First-principles data

r2SCAN meta-GGA run on BN [F-43m, No. 216], (111)-plane biaxial strain: +0.5% finished: lowest optical phonon at the zone centre (negative if imaginary) = 1024 cm⁻¹, mean lattice thermal conductivity at 300 K = 781.7 W/(m K), lattice thermal conductivity across the c axis at 300 K = 774.0 W/(m K), lattice thermal conductivity along the c axis at 300 K = 797.3 W/(m K), mean lattice thermal conductivity at 300 K with a single isotope of each element = 1730 W/(m K) [measured: unstrained BN (cubic, F-43m): thermal conductivity = 6 W/(cm K) (300 K); unstrained BN (zincblende, F-43m): thermal conductivity = 7.6 W/(cm K), or 760 W/(m K) (298 K)]
BEEF-vdW run on LaPdZnGa2 [F222, No. 22] finished: density of states within about 0.4 eV of the Fermi level = 0.650 states/eV per atom
DFT (PBEsol) run on ordered Na0.5Rb0.5BiTe2 [C2, No. 5] finished: calculated band gap = 0.68 eV
WC run on CuSc2O [R3m], -3% biaxial strain in the (0001) plane finished: density of states within about 0.2 eV of the Fermi level = 0.846 states/eV per atom, mean Fermi velocity = 2.223 10⁵ m/s
r2SCAN meta-GGA run on TaZn2Si [P4/mmm] finished: volume = 14.5 Å³ per atom
PET-OMAD-S (machine-learned potential) run on Y2W2Se9 [P-1] finished: lowest optical phonon at the zone centre (negative if imaginary) = 33.85 cm⁻¹
MN15-L run on YHBr2 [P63/mmc, No. 194], (0001)-plane biaxial strain: -1.2% finished: calculated band gap = 4.31 eV
HSE06 hybrid DFT run on Nb2VCu2 [Fmmm, No. 69] finished: density of states within about 0.4 eV of the Fermi level = 0.468 states/eV per atom
HSE06 hybrid DFT run on ordered ZrSi0.5Ge0.5O4 [I-4m2, No. 119] finished: density = 5.033 g/cm³, mean distance to the nearest neighbour = 1.756 Å, lattice constant a = 6.664 Å, lattice constant c = 6.108 Å, mean distance from the Zr site to its 8 nearest neighbours = 2.207 Å
DFT (PBEsol) run on Li2CdGeSe2Te2 [C2, No. 5] finished: hole mass (harmonic mean over directions) = 0.423 m_e
HSE06 hybrid DFT run on CsAgMgTe2 [I-4m2, No. 119], +3% strain along the [100] axis, no transverse cell relaxation finished: calculated band gap = 2.34 eV
r2SCAN meta-GGA run on MnNi3Ga2 [P-3m1, No. 164], (0001)-plane biaxial strain: +1.5% finished: lowest optical phonon at the zone centre (negative if imaginary) = 83.99 cm⁻¹
HSE06 hybrid DFT run on RbNbO3 [R3m, No. 160] finished: calculated smallest direct gap = 5.111 eV
DFT (PBEsol) run on thortveitite-type Sc2Ge2O7, under biaxial strain of +1.5% in the (100) plane, other dimensions fixed finished: lowest optical phonon at the zone centre (negative if imaginary) = -40.16 cm⁻¹
HSE06 hybrid DFT run on WRh [Pmma, No. 51], (010)-plane biaxial strain: +1.2% finished: calculated band gap = 0.00 eV [measured: unstrained WRh (phase not stated): band gap = 0 eV (a metal, no gap)]
r2SCAN meta-GGA run on ordered RbBr0.75I0.25 [Cmmm, No. 65] finished: density = 3.357 g/cm³, mean distance to the nearest neighbour = 3.485 Å, lattice constant a = 9.974 Å, lattice constant b = 14.10 Å, lattice constant c = 4.983 Å, mean distance from the Rb site to its 6 nearest neighbours = 3.526 Å
DFT (PBEsol) run on CuBC4N4 [P-43m, No. 215], (111)-plane biaxial strain: +2.4% finished: static dielectric constant = 3.4
mBEEF run on Cs4RbCuO2Te [P4/mmm, No. 123] finished: mean electron effective mass = 0.60 electron masses
r2SCAN meta-GGA run on KBaI3 [Cmcm, No. 63] finished: density = 3.826 g/cm³, mean distance to the nearest neighbour = 3.459 Å, lattice constant a = 4.917 Å, lattice constant b = 15.87 Å, lattice constant c = 12.40 Å, mean distance from Ba to its 6 nearest neighbours = 3.446 Å
vdW-DF-cx run on GeSnTeSe [Cm] finished: volume = 27.4 Å³ per atom
r2SCAN meta-GGA run on ordered Cs0.25K0.25Li0.5Cl [Cmmm, No. 65] finished: density = 2.281 g/cm³, mean distance to the nearest neighbour = 3.037 Å, lattice constant a = 8.828 Å, lattice constant b = 12.40 Å, lattice constant c = 4.357 Å, mean distance from K to its 6 nearest neighbours = 2.972 Å
r2SCAN meta-GGA run on NaBaIrH6 [F-43m, No. 216] finished: volume = 13.1 Å³ per atom
DFT (PBEsol) run on CaAl2P2 [R-3m] finished: volume = 21.0 Å³ per atom
PET-OMAD-S (machine-learned potential) run on InGa3Al3P7 [R3m] finished: lowest optical phonon at the zone centre (negative if imaginary) = 39.23 cm⁻¹, mean lattice thermal conductivity at 300 K = 25.79 W/(m K), lattice thermal conductivity across the c axis at 300 K = 30.50 W/(m K), lattice thermal conductivity along the c axis at 300 K = 16.36 W/(m K), mean lattice thermal conductivity at 300 K with a single isotope of each element = 26.29 W/(m K)
PET-OMat-S (machine-learned potential) run on SrCa2Tl2As4 [C2/m, No. 12] (remark: without LO-TO splitting) finished: highest zone-center phonon frequency = 188 cm⁻¹
r2SCAN+D3(BJ) run on MoSbBi [I4/mmm, No. 139], (001)-plane biaxial strain: +1.5% finished: lattice constant a = 3.279 Å, lattice constant c = 28.28 Å, density = 9.320 g/cm³, mean distance to the nearest neighbour = 2.871 Å, shortest distance from Mo to its first shell of neighbours = 2.668 Å, longest distance from Mo to its first shell of neighbours = 3.279 Å
SevenNet-0+D3(BJ) (machine-learned potential) run on YTeH [P-6m2], -1.2% uniaxial strain along [0001] finished: volume = 18.5 Å³ per atom
PET-MAD-S 1.6 (machine-learned potential) run on ordered Mg0.5Zn0.5TlF3 [Fm-3m, No. 225] finished: volume = 13.7 Å³ per atom
HSE06 hybrid DFT run on LuNbO4 [Cmc21, No. 36] finished: calculated smallest direct gap = 4.822 eV, hole mass (harmonic mean over directions) = 1.882 m_e, shear modulus (Hill average) = 65.51 GPa, Young's modulus (Hill average) = 164.1 GPa, Poisson's ratio (Hill average) = 0.253, longitudinal speed of sound in a polycrystal = 5.298 km/s
vdW-DF-C09 run on β-GaS [P63/mmc, No. 194], +2.25% [0001] uniaxial strain finished: energy relative to the unstrained cell = 1.065 meV/atom, uniaxial stress, positive in tension = 0.660 GPa
HSE06 hybrid DFT run on BAlAs2 [Pmm2, No. 25] finished: calculated smallest direct gap = 0.792 eV
HSE06 hybrid DFT run on ordered BeSn0.5Ge0.5As2 [I-4, No. 82], under biaxial strain of +2% in the (001) plane, other dimensions fixed finished: calculated smallest direct gap = 1.607 eV, energy relative to the unstrained cell = 8.635 meV/atom, mean in-plane stress, positive in tension = 3.170 GPa